DFT results

1. cobalt nickel silicide (CoNi₂Si₆) (space group C2/m, no. 12): r²SCAN a-axis lattice constant 5.337 Å, lattice parameter b 5.340 Å, c-axis length 8.455 Å, density ρ 5.008 g/cm^3, mean NN distance 2.300 Å, lattice angle β of the conventional cell 108.4 degrees
2. lanthanum yttrium rhodium silicide (LaYRh₄Si₄) (space group Cmmm, no. 65), Ni_Si center (site 1 of 2), 1 in 12: r²SCAN a-axis lattice constant 5.783 Å, lattice parameter b 5.781 Å, c-axis length 10.14 Å, average nearest-neighbor distance at the 5-coordinate dopant site 2.475 Å, atomic volume change ΔΩ/Ω0 -0.062 %
3. MgPd6Ag5 (space group Cmmm): r²SCAN a-axis lattice constant 4.054 Å, lattice parameter b 12.21 Å, c-axis length 7.729 Å, density ρ 10.44 g/cm^3, mean NN distance 2.784 Å, minimum nearest-neighbour distance 2.764 Å
4. Zr2TiGeO8 (space group I-4), Sb substituting for Ge, 1 in 4: r²SCAN a-axis lattice constant 4.962 Å, c-axis length 10.54 Å, average nearest-neighbor distance at the 4-coordinate dopant site 1.982 Å, atomic volume change ΔΩ/Ω0 1.880 %
5. MgHg₃Se₂Te₂ (space group Cmm2, no. 35): r²SCAN a-axis lattice constant 8.963 Å, lattice parameter b 8.982 Å, c-axis length 6.304 Å
6. Y₈BiTe₄Se₃ (space group R3̄m, no. 166), P_Se center, 1 in 6: r²SCAN a-axis lattice constant 8.512 Å, c-axis length 21.13 Å, average nearest-neighbor distance at the 6-coordinate dopant site 2.747 Å, atomic volume change ΔΩ/Ω0 -0.162 %
7. Ti₄InSbN₂ (space group P6̄m2, no. 187): r²SCAN a-axis lattice constant 3.185 Å, c-axis length 13.23 Å
8. La6IrCoPt2 (space group R3), Sr substituting for La (site 2 of 2), 1 in 24: r²SCAN a-axis lattice constant 7.273 Å, c-axis length 20.01 Å, average nearest-neighbor distance at the 4-coordinate dopant site 3.101 Å, atomic volume change ΔΩ/Ω0 0.162 %
9. CdGeP₂ chalcopyrite, As_Ge center, 1 in 8: r²SCAN a-axis lattice constant 5.776 Å, c-axis length 10.87 Å, average nearest-neighbor distance at the 4-coordinate dopant site 2.416 Å, atomic volume change ΔΩ/Ω0 0.944 %
10. potassium sodium niobium sulfide (KNaNb₂S₆) (space group Cm, no. 8): GGA-PBEsol a-axis lattice constant 8.763 Å, lattice parameter b 8.772 Å, c-axis length 5.735 Å, density ρ 3.317 g/cm^3, mean NN distance 2.466 Å, lattice angle β of the conventional cell 90.30 degrees
11. W₂Mo₂S₅Se₃ (space group Cm, no. 8), In_Mo center (next to 3 S and 3 Se), 1 in 4: rVV10 a-axis lattice constant 26.04 Å, lattice parameter b 3.322 Å, c-axis length 5.791 Å, average nearest-neighbor distance at the 6-coordinate dopant site 2.648 Å, atomic volume change ΔΩ/Ω0 3.613 %
12. titanium selenide (TiSe₅) (space group Cmcm, no. 63), Te_Se center (3-fold site), 3.33% Te: r²SCAN+D3(BJ) a-axis lattice constant 3.572 Å, lattice parameter b 13.49 Å, c-axis length 12.17 Å, average nearest-neighbor distance at the 3-coordinate dopant site 2.710 Å, atomic volume change ΔΩ/Ω0 1.072 %
13. SrPdGa (space group P-62m): r²SCAN (remark: doubtful: the k-mesh, or the interpolation on it, may be too coarse) a-axis lattice constant 7.346 Å, c-axis length 4.278 Å
14. zinc telluride (ZnTe) (space group F4̄3m, no. 216), Sn_Zn center, 1 in 16: r²SCAN a-axis lattice constant 6.179 Å, average nearest-neighbor distance at the 4-coordinate dopant site 3.025 Å, atomic volume change ΔΩ/Ω0 3.255 %
15. Na-Sr-Sn compound Na₁₀SrSn₁₂ (space group I4̄3m, no. 217), Pb_Sn center, 1 in 24: r²SCAN a-axis lattice constant 11.27 Å, average nearest-neighbor distance at the 9-coordinate dopant site 3.315 Å, atomic volume change ΔΩ/Ω0 0.257 %
16. cesium zirconium oxide (Cs₂ZrO₃) (space group Cmcm, no. 63): GGA-PBEsol a-axis lattice constant 11.22 Å, lattice parameter b 7.617 Å, c-axis length 5.910 Å